With PBE0@PBE, we obtain for HfSnO4 (Cmmm) a theoretical smallest valence-to-conduction band gap at the same k-point of 5.110 eV.

Calculations on Zn3GaPAs2 (P-6m2) with r²SCAN yield a formation energy per atom of -0.05 eV/atom.

With r²SCAN, we obtain for a two-dimensional crystal of MoSeTe (+2.4% biaxial strain in its plane) a CBM effective mass of 0.47 m_0.

With GGA-PBE, we obtain for a sheet of TiSn2S3Se3 (remark: doubtful) an ionization potential (IP) of 6.08 eV.

With PET-OMat-S (machine-learned potential), we obtain for Fe2PtNi9 (P4/mmm) a G_VRH of 91.03 GPa, a Hill Young's modulus EH of 234.8 GPa, an elastic stiffness coefficient c11 of 259.9 GPa, an elastic stiffness coefficient c12 of 149.2 GPa, an elastic stiffness coefficient c13 of 149.0 GPa and an elastic stiffness coefficient c33 of 262.2 GPa.

With MACE-MPA-0 (machine-learned potential), we obtain for Cu2ZnSnO4 (P-3m1) (-2.4% biaxial strain in the (0001) plane) an atomic volume of 13.3 Å^3/atom.

Calculations on Th2Cu (I4/mcm) with BLYP (remark: doubtful) yield a mean density of states in a window of roughly ±0.2 eV centred on EF of 1.167 states/eV per atom.

With GGA-PBEsol, we obtain for Ru3Ir2Co (C2/m) (-0.5% biaxial strain in the (100) plane) a mean density of states in a window of roughly ±0.2 eV centred on EF of 1.026 states/eV per atom, a spin polarization near the Fermi level of 1.02 %, a maximum local spin moment of 0.354 μB, an E_strain of 1.484 meV atom⁻¹ and an average in-plane normal stress (+ tensile, − compressive) of -3.566 GPa.